Simulation summary

[PBEsol] Co1 Fe1 (001) in Imma, orthorhombic, d_slab = 7.9 Å: mean NN distance = 2.378 angstrom, z_max − z_min of the slab's atomic positions = 6.010 angstrom, shortest nearest-neighbor distance = 2.336 angstrom
[PBEsol] rock salt lead monotelluride (110) in Fm3̄m, cubic, d_slab = 13.7 Å: mean NN distance = 3.057 angstrom, z_max − z_min of the slab's atomic positions = 11.63 angstrom, shortest nearest-neighbor distance = 3.035 angstrom
[PBE] TiNbAlC in P-6m2, (11-20) surface, 4.6 Å film: mean NN distance = 2.238 angstrom, z_max − z_min of the slab's atomic positions = 3.015 angstrom, shortest nearest-neighbor distance = 2.018 angstrom
[PBE] ordered Ta₀.₈Nb₀.₂C, (100) film, ~9 Å thick ({211} of the parent cubic lattice), outermost Ta replaced by Hf: mean NN distance = 2.141 angstrom, thickness excluding van der Waals radii = 8.031 angstrom, shortest interatomic distance between a substituted site and the remainder of the film = 2.152 angstrom
[PBEsol] Al4 B1 Sb5 (100) in Imm2, orthorhombic, d_slab = 6.3 Å: mean NN distance = 2.504 angstrom, z_max − z_min of the slab's atomic positions = 4.995 angstrom, shortest nearest-neighbor distance = 2.248 angstrom
[PBEsol] Pt3S2Se4 in C2/m, (010) surface, 22.2 Å film: mean NN distance = 2.419 angstrom, z_max − z_min of the slab's atomic positions = 20.48 angstrom, shortest nearest-neighbor distance = 2.313 angstrom
[PBEsol] ordered W₀.₅Mo₀.₅ (110) in Cmme, orthorhombic, d_slab = 9.0 Å: mean NN distance = 2.577 angstrom, z_max − z_min of the slab's atomic positions = 7.345 angstrom, shortest nearest-neighbor distance = 2.486 angstrom
[PBE] As2 Bi3 Ga1 In4 (100) in I4̄m2, tetragonal, d_slab = 4.6 Å: mean NN distance = 2.736 angstrom, z_max − z_min of the slab's atomic positions = 3.659 angstrom, shortest nearest-neighbor distance = 2.437 angstrom
[PBEsol] Ir1 Ru1 (100) in C2/m, monoclinic, d_slab = 8.8 Å: mean NN distance = 2.629 angstrom, z_max − z_min of the slab's atomic positions = 6.465 angstrom, shortest nearest-neighbor distance = 2.625 angstrom
[PBEsol] AuCu I (110), d_slab = 16.0 Å: mean NN distance = 2.667 angstrom, z_max − z_min of the slab's atomic positions = 14.10 angstrom, shortest nearest-neighbor distance = 2.637 angstrom
[PBEsol] titanium(IV) carbide, (001) film, thickness ≈ 11 Å, Nb substituted for the outermost Ti: mean NN distance = 2.081 angstrom, thickness excluding van der Waals radii = 8.793 angstrom, shortest interatomic distance between a substituted site and the remainder of the film = 2.028 angstrom
[PBEsol] Cl1 Cs2 P1 Ti1 (112̄0) in P6̄m2, hexagonal, d_slab = 8.5 Å: mean NN distance = 2.979 angstrom, z_max − z_min of the slab's atomic positions = 7.695 angstrom, shortest nearest-neighbor distance = 2.357 angstrom